Computed values

Task: estimate the r²SCAN-D4/SMD//B3LYP-D4 result for the cleavage of the Si–O bond by aqueous F⁻ in the SiH(GeH₃)₂-OH cluster model of SiGe (associative attack at 1 molar etchant, with 3 more water molecules included explicitly) (remark: this method missed its lab check; in ωB97M-V/SMD it lies below a neighboring minimum, so is no barrier from that side).
Answer: ΔG_TS2 (Si-O breaking + 2 H transfers, T = 25 °C, relative to the free reactants) 78.5 kJ mol⁻¹

Q: What does r²SCAN-D4/SMD//B3LYP-D4 give for the aqueous cleavage of the Si-N bond of Si(NH2)2(OH)-NHSiH3 (a cluster model of silicon nitride) by acid hydrolysis with H3O⁺ (4 further explicit waters, etchant at 1 mol/L, associative path) (remark: this method missed its lab check; in ωB97M-V/SMD it lies below a neighboring minimum, so is no barrier from that side)?
A: The ΔG of TS2 vs. separated reactants (H transfer, 25 °C) is -24.0 kJ mol⁻¹ and the relative free energy of TS3 (2 H transfers, 25 °C, isolated reactants = 0) is -26.6 kJ mol⁻¹.

Q: What does r²SCAN-D4/SMD//B3LYP-D4 give for the attack of HF₂⁻ in water that breaks the Si-Si bond (SiH₂-SiH₂) of cyclic SiH₂(SiH₂)₅ (an a-Si cluster model) (associative attack at 1 molar etchant, with 3 more water molecules included explicitly) (remark: this method missed its lab check; no saddle was found, so a constrained structure stands in for it)?
A: The relative Gibbs energy of TS2 (Si-Si cleavage, 25 °C, separated reactants = 0) is 93.3 kJ mol⁻¹.

Q: What does ωB97M-V/C-PCM//B3LYP-D4 give for the splitting of the silicon–bromine bond of Si(SiH₃)₃–Br (a cluster mimicking silicon etched with a halogen) by HF₂⁻ in water (associative attack at 1 molar etchant, with 6 more water molecules included explicitly) (remark: this method missed its lab check; no saddle was found, so a constrained structure stands in for it)?
A: The Gibbs free energy of TS2 (Si–Br bond cleavage) relative to the separated reactants at 25 °C is -21.3 kJ mol⁻¹.